1. TcOCl2 (C2/m): r2SCAN+rVV10 electric field gradient Vzz at Tc -21.5 ×10²¹ V/m², technetium electric field gradient (EFG) asymmetry parameter 0.05, absolute value of the nuclear quadrupole coupling constant of technetium 66.9 MHz, position of the highest-frequency peak in the technetium NQR spectrum 11.2 MHz, electric field gradient Vzz at O -0.21 ×10²¹ V/m², oxygen electric field gradient (EFG) asymmetry parameter 0.40
2. orthorhombic holmium copper oxide HoCuO3 (Pbcm, no. 57): r2SCAN electric field gradient Vzz at Cu -9.27 ×10²¹ V/m², copper electric field gradient (EFG) asymmetry parameter 0.05, absolute value of the nuclear quadrupole coupling constant of copper 49.3 MHz, position of the highest-frequency peak in the copper NQR spectrum 24.7 MHz
3. orthorhombic rhodium nickel germanide Rh2NiGe (Fmmm, no. 69): r2SCAN electric field gradient Vzz at Ni -2.02 ×10²¹ V/m², nickel electric field gradient (EFG) asymmetry parameter 0.63, absolute value of the nuclear quadrupole coupling constant of nickel 7.92 MHz, position of the highest-frequency peak in the nickel NQR spectrum 4.22 MHz, electric field gradient Vzz at Ge 1.22 ×10²¹ V/m², germanium electric field gradient (EFG) asymmetry parameter 0.41
4. SrAg3Zn2 (Cmcm): r2SCAN electric field gradient Vzz at Sr 3.23 ×10²¹ V/m², strontium electric field gradient (EFG) asymmetry parameter 0.72, absolute value of the nuclear quadrupole coupling constant of strontium 23.8 MHz, position of the highest-frequency peak in the strontium NQR spectrum 3.80 MHz, electric field gradient Vzz at Zn 1.49 ×10²¹ V/m², zinc electric field gradient (EFG) asymmetry parameter 0.95
5. tetragonal MnCu5In2 intermetallic (P4/mmm, no. 123): r2SCAN electric field gradient Vzz at Mn -0.54 ×10²¹ V/m², manganese electric field gradient (EFG) asymmetry parameter 0.00, absolute value of the nuclear quadrupole coupling constant of manganese 4.32 MHz, position of the highest-frequency peak in the manganese NQR spectrum 1.30 MHz
6. monoclinic lanthanum zinc iridium oxide La2ZnIrO6 (P21/c, no. 14): r2SCAN electric field gradient Vzz at La -9.72 ×10²¹ V/m², lanthanum electric field gradient (EFG) asymmetry parameter 0.57, absolute value of the nuclear quadrupole coupling constant of lanthanum 48.4 MHz, position of the highest-frequency peak in the lanthanum NQR spectrum 10.0 MHz, electric field gradient Vzz at Zn 2.02 ×10²¹ V/m², zinc electric field gradient (EFG) asymmetry parameter 0.54
7. rhombohedral Ba2Mg6ZnIn intermetallic (R-3m, no. 166): r2SCAN electric field gradient Vzz at Ba -5.61 ×10²¹ V/m², barium electric field gradient (EFG) asymmetry parameter 0.00, absolute value of the nuclear quadrupole coupling constant of barium 32.0 MHz, position of the highest-frequency peak in the barium NQR spectrum 16.0 MHz, electric field gradient Vzz at Mg -1.55 ×10²¹ V/m², magnesium electric field gradient (EFG) asymmetry parameter 0.16
8. trigonal cesium magnesium chromium chloride CsMgCrCl6 (P312, no. 149): r2SCAN+U+rVV10 electric field gradient Vzz at Cl 10.5 ×10²¹ V/m², chlorine electric field gradient (EFG) asymmetry parameter 0.70, absolute value of the nuclear quadrupole coupling constant of chlorine 20.7 MHz, position of the highest-frequency peak in the chlorine NQR spectrum 11.2 MHz
9. YNi4Ga (P-6m2): r2SCAN electric field gradient Vzz at Y 4.70 ×10²¹ V/m², yttrium electric field gradient (EFG) asymmetry parameter 0.00, electric field gradient Vzz at Ga -8.46 ×10²¹ V/m², gallium electric field gradient (EFG) asymmetry parameter 0.00, absolute value of the nuclear quadrupole coupling constant of gallium 35.0 MHz, position of the highest-frequency peak in the gallium NQR spectrum 17.5 MHz
10. orthorhombic vanadium nickel silicide V12NiSi3 (Pmmm, no. 47): r2SCAN electric field gradient Vzz at Ni -1.58 ×10²¹ V/m², nickel electric field gradient (EFG) asymmetry parameter 0.08, absolute value of the nuclear quadrupole coupling constant of nickel 6.20 MHz, position of the highest-frequency peak in the nickel NQR spectrum 3.10 MHz
11. BaWF6 (C2/m): r2SCAN+U electric field gradient Vzz at Ba -7.35 ×10²¹ V/m², barium electric field gradient (EFG) asymmetry parameter 0.86, absolute value of the nuclear quadrupole coupling constant of barium 41.9 MHz, position of the highest-frequency peak in the barium NQR spectrum 23.4 MHz, electric field gradient Vzz at W -25.0 ×10²¹ V/m², tungsten electric field gradient (EFG) asymmetry parameter 0.26
12. BaTa2O6 (Pbam): r2SCAN electric field gradient Vzz at Ba 12.8 ×10²¹ V/m², barium electric field gradient (EFG) asymmetry parameter 0.09, absolute value of the nuclear quadrupole coupling constant of barium 73.0 MHz, position of the highest-frequency peak in the barium NQR spectrum 36.6 MHz, electric field gradient Vzz at Ta 16.1 ×10²¹ V/m², tantalum electric field gradient (EFG) asymmetry parameter 0.72
13. cubic TaCoNi4 intermetallic (F-43m, no. 216): r2SCAN electric field gradient Vzz at Ta 0.00 ×10²¹ V/m², electric field gradient Vzz at Co 0.00 ×10²¹ V/m², electric field gradient Vzz at Ni -1.73 ×10²¹ V/m², nickel electric field gradient (EFG) asymmetry parameter 0.00, absolute value of the nuclear quadrupole coupling constant of nickel 6.77 MHz, position of the highest-frequency peak in the nickel NQR spectrum 3.39 MHz
14. monoclinic nickel indium zirconium sulfide NiInZrS3 (P21/m, no. 11): r2SCAN electric field gradient Vzz at Ni 3.58 ×10²¹ V/m², nickel electric field gradient (EFG) asymmetry parameter 0.83, absolute value of the nuclear quadrupole coupling constant of nickel 14.0 MHz, position of the highest-frequency peak in the nickel NQR spectrum 7.77 MHz, electric field gradient Vzz at In 2.16 ×10²¹ V/m², indium electric field gradient (EFG) asymmetry parameter 0.89
15. CsNa4Au3F12 (Im-3): r2SCAN electric field gradient Vzz at Cs 0.00 ×10²¹ V/m², electric field gradient Vzz at Na 0.53 ×10²¹ V/m², sodium electric field gradient (EFG) asymmetry parameter 0.00, absolute value of the nuclear quadrupole coupling constant of sodium 1.34 MHz, position of the highest-frequency peak in the sodium NQR spectrum 0.668 MHz, electric field gradient Vzz at F 15.4 ×10²¹ V/m²
16. V5Mo2Rh (I4/mmm): r2SCAN electric field gradient Vzz at Mo 8.92 ×10²¹ V/m², molybdenum electric field gradient (EFG) asymmetry parameter 0.05, absolute value of the nuclear quadrupole coupling constant of molybdenum 4.74 MHz, position of the highest-frequency peak in the molybdenum NQR spectrum 1.42 MHz